crystal	space group	functional	Drude plasma energy ħΩ_p [eV]	vF,rms [×10⁵ m/s]	product of electrical resistivity ρ and carrier mean free path λ [×10⁻¹⁶ Ω m²]	ħω_p,min [eV]	maximum plasma energy ħω_p [eV]	ρλ along the most favorable axis [×10⁻¹⁶ Ω m²]
Mo6V2Ti	C2/m, no. 12	r2SCAN	5.40	5.17	9.80	5.05	5.82	8.50